Simulation summary

[r2SCAN+rVV10+SOC] tetragonal Ni3Ga (space group I4/mmm): average electron speed at the Fermi level = 1.781 10⁵ m/s